Task: estimate the DFT-r2SCAN result for K2VS2F [P-3m1] (remark: the magnetic order is undecided).
Answer: magnetic moment 0.33 μB/atom

Q: What does DFT-r2SCAN give for hexagonal Y3Ge3Si2 [#189]?
A: The magnetic moment is 0.00 μB/atom.

Task: estimate the r2SCAN+rVV10 result for defect chalcopyrite cadmium gallium selenide.
Answer: magnetic moment 0.00 μB/atom

Task: estimate the r2SCAN+U result for monoclinic sodium copper oxide Na4CuO3 [#9] (remark: the magnetic order is undecided).
Answer: magnetic moment 0.12 μB/atom

Task: estimate the DFT-r2SCAN result for rhombohedral Zr8C3O2 [#166].
Answer: magnetic moment 0.00 μB/atom

Q: What does DFT-r2SCAN give for monoclinic intermetallic LaAu2Al3 [#12]?
A: The magnetic moment is 0.00 μB/atom.

Task: estimate the DFT-r2SCAN result for tetragonal intermetallic Ta4NiAl [#124].
Answer: magnetic moment 0.00 μB/atom

Task: estimate the DFT-r2SCAN result for hexagonal thorium platinum phosphide ThPtP [#187].
Answer: magnetic moment 0.00 μB/atom

Q: What does rev-vdW-DF2 give for Ge2Te3 [P-31m]?
A: The magnetic moment is 0.00 μB/atom.

Q: What does r2SCAN+U give for triclinic radium vanadium oxide RaV13O18 [#1]?
A: The magnetic moment is 0.00 μB/atom.

Task: estimate the DFT-r2SCAN result for A15 V3Sb.
Answer: magnetic moment 0.00 μB/atom

Task: estimate the DFT-r2SCAN result for TaNiOs [P63/mmc].
Answer: magnetic moment 0.00 μB/atom